First-principles data

Formula, Symmetry, Case, Functional, Remark, Substitutional energy [eV]
Ni3Ti-type TiPt₃, -, "substitutional Cu impurity at the Ti site (site 2 of 2), 1 out of 8", HSE06, doubtful: it includes the strain energy of another functional's geometry, 3.08
Pt5Se6Te4, P3m1, "Cl substituting for Se (site 4 of 6), 1 in 18", r2SCAN+D3(BJ)-ATM, doubtful: it includes the strain energy of another functional's geometry, 0.24
TaCo3, I4/mmm, "Nb substituting for Ta, 1 in 8", MACE-MPA-0 (machine-learned potential), -, 0.22
Sc2TeSe, R3m, "S substituting for Te, 1 in 7", r2SCAN, -, -0.95
LiBr, "P4₂/mnm, no. 136", "substitutional S impurity at the Br site, 1 out of 16", PBEsol, -, 2.97
Rh₂CuGe, "Fm-3m, no. 225", "substitutional Ru impurity at the Rh site, 1 out of 16", r2SCAN+rVV10, doubtful, 0.73
La₂Au₄Ga₃Al, "C222, no. 21", "substitutional Pd impurity at the Au site (site 2 of 3), 1 out of 12", vdW-DF-cx, doubtful: it includes the strain energy of another functional's geometry, -0.31
Sc₃PtAu₂In₃, "P31m, no. 157", "substitutional Cd impurity at the Au site, 1 out of 6", MACE-MPA-0 (machine-learned potential), -, 1.16
Ni₃Bi₂Se₂, "I2₁3, no. 199", "substitutional Te impurity at the Se site, 1 out of 8", HSE06, doubtful: it includes the strain energy of another functional's geometry, 0.65
Cu₂C₃S₃, "P-1, no. 2", "substitutional Ca impurity at the Cu site (site 2 of 3), 1 out of 8", LDA, doubtful: it includes the strain energy of another functional's geometry, -3.51
Ca2Mg9La, C2/m, "Zn substituting for Mg (site 3 of 3), 1 in 27", MACE-MPA-0 (machine-learned potential), -, -0.22
Tl₂ReCl₆, "Fm-3m, no. 225", "substitutional Zn impurity at the Tl site, 1 out of 8", r2SCAN, not the ground state; doubtful: the cell's symmetry or starting geometry may have kept it from a lower structure, 2.69
CaF2, Fm-3m, "Pd substituting for Ca, 1 in 8", PBEsol, -, 9.49
MgCd₂HgTe₄, "Amm2, no. 38", "substitutional Zn impurity at the Cd site, 1 out of 8", HSE06, doubtful: it includes the strain energy of another functional's geometry, 0.01
BaH₅O₃Cl, "P4/nmm, no. 129", "substitutional Y impurity at the Ba site, 1 out of 4", rVV10, -, 2.56
Ag₂GeS₃, "Cmc2₁, no. 36", "substitutional Br impurity at the S site (next to 1 Ge), 1 out of 24", HSE06, doubtful: it includes the strain energy of another functional's geometry, 0.75